## Ni$_{4}$InSb (space group P$\bar{6}$m2, No. 187), (11$\bar{2}$0) face, film 6.4 angstroms in thickness
LDA results
D(E) averaged from about 0.2 eV below to about 0.2 eV above E$_{F}$: 0.950 states/eV per atom

## FePtNi$_{2}$ (space group Imma, No. 74), (110) face, film 4.2 angstroms in thickness
BLYP results
D(E) averaged from about 0.2 eV below to about 0.2 eV above E$_{F}$: 1.056 states/eV per atom
near-E$_{F}$ spin polarization: -71.98 %
maximum spin magnetic moment on a single atom: 3.038 Bohr magnetons

## ZrTiSi$_{4}$ (space group P2/c, No. 13), (001) face, film 8.5 angstroms in thickness
vdW-DF-C09 results
D(E) averaged from about 0.2 eV below to about 0.2 eV above E$_{F}$: 0.560 states/eV per atom

## TaNb$_{3}$AsP$_{3}$ (space group Cm, No. 8)
GGA-PBEsol results
remark: doubtful
D(E) averaged from about 0.2 eV below to about 0.2 eV above E$_{F}$: 0.140 states/eV per atom

## Cu$_{3}$Sn (space group Pmmn, No. 59)
GGA-PBE results
D(E) averaged from about 0.2 eV below to about 0.2 eV above E$_{F}$: 0.283 states/eV per atom

## SbGaSe$_{2}$Te (space group C2/m, No. 12)
r2SCAN+rVV10 results
D(E) averaged from about 0.2 eV below to about 0.2 eV above E$_{F}$: 0.287 states/eV per atom

## Zr$_{2}$AlN (space group P6$_{3}$/mmc, No. 194), (10$\bar{1}$0) face, film 5.6 angstroms in thickness
GGA-PBE results
D(E) averaged from about 0.2 eV below to about 0.2 eV above E$_{F}$: 0.755 states/eV per atom

## 1T-platinum diselenide (space group P$\bar{3}$m1, No. 164), nanosheet, 4L
r²SCAN results
remark: doubtful
D(E) averaged from about 0.2 eV below to about 0.2 eV above E$_{F}$: 0.140 states/eV per atom

## Co$_{3}$Ni$_{2}$Si$_{10}$ (space group C2/m, No. 12), (001) face, film 8.0 angstroms in thickness
r²SCAN results
D(E) averaged from about 0.2 eV below to about 0.2 eV above E$_{F}$: 0.472 states/eV per atom

## body-centered cubic molybdenum, (001) face, film 4.7 angstroms in thickness
WC results
D(E) averaged from about 0.2 eV below to about 0.2 eV above E$_{F}$: 2.253 states/eV per atom

## ZrTiSi2 (space group Pmn21), (100) surface, 7.5 Å film
GGA-PBEsol results
D(E) averaged from about 0.2 eV below to about 0.2 eV above E$_{F}$: 0.572 states/eV per atom

## anti-CdI2-type tantalum hemicarbide, (11$\bar{2}$0) face, film 6.2 angstroms in thickness
GGA-PBEsol results
D(E) averaged from about 0.2 eV below to about 0.2 eV above E$_{F}$: 0.965 states/eV per atom

## indium bismuthide, (100)-cut slab, approximately 10 Å thick, with Sb on the outermost Bi sites
PBEsol+D3(BJ) results
D(E) averaged from about 0.2 eV below to about 0.2 eV above E$_{F}$: 0.349 states/eV per atom

## iron (space group Fm$\bar{3}$m, No. 225)
LDA results
remark: doubtful
D(E) averaged from about 0.2 eV below to about 0.2 eV above E$_{F}$: 1.573 states/eV per atom
mean magnitude of the group velocity on the Fermi surface: 3.890 10⁵ m/s

## InAlAsSb (space group R3m, No. 160)
r2SCAN+D4 results
D(E) averaged from about 0.2 eV below to about 0.2 eV above E$_{F}$: 0.413 states/eV per atom
mean magnitude of the group velocity on the Fermi surface: 8.133 10⁵ m/s

## NiAs-type SnCu (space group P6$_{3}$/mmc, No. 194), (10$\bar{1}$0) face, film 14.2 angstroms in thickness
r²SCAN results
remark: doubtful
D(E) averaged from about 0.2 eV below to about 0.2 eV above E$_{F}$: 0.346 states/eV per atom

## RhCo (space group P-6m2), (11-20) surface, 5.2 Å film
GGA-PBEsol results
remark: doubtful
D(E) averaged from about 0.2 eV below to about 0.2 eV above E$_{F}$: 1.451 states/eV per atom
near-E$_{F}$ spin polarization: -38.16 %

## ε-Au$_{3}$In, (100) face, film 7.1 angstroms in thickness
r²SCAN results
D(E) averaged from about 0.2 eV below to about 0.2 eV above E$_{F}$: 0.415 states/eV per atom

## TiMoFe$_{2}$ (space group P4/mmm, No. 123), (110) face, film 4.2 angstroms in thickness
GGA-PBE results
D(E) averaged from about 0.2 eV below to about 0.2 eV above E$_{F}$: 1.018 states/eV per atom
near-E$_{F}$ spin polarization: 2.00 %
maximum spin magnetic moment on a single atom: 0.706 Bohr magnetons

## Ti2CN (space group R-3m)
GGA-PBE results
D(E) averaged from about 0.2 eV below to about 0.2 eV above E$_{F}$: 0.325 states/eV per atom
mean magnitude of the group velocity on the Fermi surface: 6.093 10⁵ m/s

## Nb$_{2}$Cr$_{2}$CN (space group P4mm, No. 99), (110) face, film 8.6 angstroms in thickness
GGA-PBE results
remark: doubtful
D(E) averaged from about 0.2 eV below to about 0.2 eV above E$_{F}$: 0.621 states/eV per atom

## NbSSe (space group R3m, No. 160), nanosheet, 3L
PBE+D3(BJ) results
D(E) averaged from about 0.2 eV below to about 0.2 eV above E$_{F}$: 0.889 states/eV per atom

## face-centered cubic rhodium metal, (111) face, film 8.7 angstroms in thickness
PBE+SOC results
D(E) averaged from about 0.2 eV below to about 0.2 eV above E$_{F}$: 1.584 states/eV per atom

## rock-salt zirconium mononitride
rVV10 results
D(E) averaged from about 0.2 eV below to about 0.2 eV above E$_{F}$: 0.328 states/eV per atom
mean magnitude of the group velocity on the Fermi surface: 10.28 10⁵ m/s

## Ba$_{3}$Sr (space group Fm$\bar{3}$m, No. 225)
GGA-PBEsol results
D(E) averaged from about 0.2 eV below to about 0.2 eV above E$_{F}$: 1.445 states/eV per atom
mean magnitude of the group velocity on the Fermi surface: 2.652 10⁵ m/s

## TiOBr (space group Pmmn), sheet, 1 layer
r2SCAN+rVV10 results
D(E) averaged from about 0.2 eV below to about 0.2 eV above E$_{F}$: 0.560 states/eV per atom

## B2 RuTi (space group Pm$\bar{3}$m, No. 221)
r²SCAN results
D(E) averaged from about 0.2 eV below to about 0.2 eV above E$_{F}$: 0.238 states/eV per atom
mean magnitude of the group velocity on the Fermi surface: 6.566 10⁵ m/s

## Au$_{2}$In$_{3}$Sn (space group R3m, No. 160), (11$\bar{2}$0) face, film 7.0 angstroms in thickness
GGA-PBEsol results
D(E) averaged from about 0.2 eV below to about 0.2 eV above E$_{F}$: 0.474 states/eV per atom

## CrMnTe$_{2}$ (space group P$\bar{3}$m1, No. 164), (10$\bar{1}$0) face, film 10.6 angstroms in thickness
GGA-PBE results
D(E) averaged from about 0.2 eV below to about 0.2 eV above E$_{F}$: 0.551 states/eV per atom
near-E$_{F}$ spin polarization: -3.94 %
maximum spin magnetic moment on a single atom: 4.125 Bohr magnetons

## TiMoN$_{2}$ (space group P$\bar{6}$m2, No. 187), (11$\bar{2}$0) face, film 7.1 angstroms in thickness
LDA results
D(E) averaged from about 0.2 eV below to about 0.2 eV above E$_{F}$: 0.779 states/eV per atom

## HfTi2NbN4 (space group C2/m), (010) surface, 4.6 Å film
GGA-PBEsol results
D(E) averaged from about 0.2 eV below to about 0.2 eV above E$_{F}$: 0.642 states/eV per atom

## Zr$_{3}$TaSe$_{8}$ (space group P2/m, No. 10), nanosheet, 1L
PBE+D3(BJ) results
D(E) averaged from about 0.2 eV below to about 0.2 eV above E$_{F}$: 0.320 states/eV per atom